Simulation summary

crystal & symmetry & expt. & method & remark & calculated band gap [eV] \\
\hline
K₂Mn₅Cl₁₂ & No. 2 & - & r²SCAN+U+rVV10 & - & 4.32 \\
BaSbCl & No. 62 & - & DFT-PBE & - & 0.94 \\
potassium metaphosphate (KPO₃) & No. 14 & - & DFT-HSE06 & - & 7.30 \\
Li₃MgCd₂P₃ & No. 119 & - & DFT-HSE06 & - & 1.96 \\
DyLuS3 & R32 & - & DFT-HSE06 & 4f levels left out & 3.31 \\
LaTaN₃ & No. 47 & - & DFT-HSE06 & - & 0.00 \\
NiSnAs₂O₆ & No. 146 & - & r²SCAN+rVV10 & - & 2.61 \\
LiBaAsP6 & P-1 & - & DFT-HSE06 & - & 2.26 \\
Mn₂Sb₂Te₅ & No. 164 & - & DFT-HSE06 & - & 0.94 \\
LiCuS & No. 216 & LiCuS (phase not stated): optical gap 2.5 eV (forbidden direct transition assumed, sputtered film, optical transmission and reflection) & DFT-HSE06 & - & 2.31 \\
ScAlTe₂Cl₂ & No. 156 & - & r²SCAN+D4 & - & 1.55 \\
Li3Sc3Te2O12 & R3 & - & r²SCAN+rVV10 & - & 4.07 \\